Calculated properties

DFT-r2SCAN gives a (110)-oriented VPd surface [Pnma] (thickness t = 5.9 Å) (remark: doubtful) a net magnetization of 0.57 Bohr magnetons per atom.

DFT-r2SCAN predicts that a (11$\bar{2}$0)-oriented InMnVF$_6$ surface [P312] (thickness t = 8.2 Å) has a net magnetization of 0.78 Bohr magnetons per atom.

DFT (LDA) predicts that a (110)-oriented VMn$_2$Co surface [Fm$\bar{3}$m] (thickness t = 6.0 Å) (remark: doubtful) has a net magnetization of 1.31 Bohr magnetons per atom.

LDA+U gives the (110) surface plane of cubic NdCu2In [Fm-3m, cubic] (t_film = 4.7 Å) a net magnetization of 0.82 Bohr magnetons per atom.

DFT-PBEsol gives a (010) film of Fe2PVO7 (about 8 Å thick ({11-20} on the underlying hexagonal axes), with S for the outermost O) a net magnetization of 0.73 Bohr magnetons per atom.

N12-SX gives a (010)-oriented CdNiF$_4$ surface [Cmmm] (thickness t = 10.4 Å) a net magnetization of 0.33 Bohr magnetons per atom.

DFT-HSE06 gives a (100)-oriented GdScSi surface [I4/mmm] (thickness t = 4.2 Å) a net magnetization of 2.67 Bohr magnetons per atom.

WC gives a (010)-oriented Ag$_2$Cr$_2$SiS$_6$ surface [C2/m] (thickness t = 10.2 Å) (remark: not the ground state) a net magnetization of 0.55 Bohr magnetons per atom.

DFT-HSE06 predicts that the (11-20) surface of EuAl2Ge2 [P-3m1] (8.4 Å film) has a net magnetization of 1.40 Bohr magnetons per atom.

HISS gives FePd3Cu [Cmcm] a net magnetization of 0.79 Bohr magnetons per atom.

DFT-HSE06 predicts that a (100)-oriented CaMnIrGe$_2$ surface [I$\bar{4}$m2] (thickness t = 8.0 Å) has a net magnetization of 0.75 Bohr magnetons per atom.

HSEsol gives LaCo2AsN [Cmcm] a net magnetization of 0.84 Bohr magnetons per atom.

HSE12s gives Rb$_2$MnHgCl$_6$ [R$\bar{3}$] (remark: not the ground state) a net magnetization of 0.50 Bohr magnetons per atom.

DFT-r2SCAN predicts that a (11$\bar{2}$0)-oriented Pt$_2$PdNi$_4$ surface [R3m] (thickness t = 6.6 Å) has a net magnetization of 0.70 Bohr magnetons per atom.

DFT-HSE06 gives Mn$_4$OsSi [P2/m] a net magnetization of 2.46 Bohr magnetons per atom.

DFT-HSE06 gives Nd$_2$O$_2$S [P$\bar{3}$m1] a net magnetization of 1.20 Bohr magnetons per atom.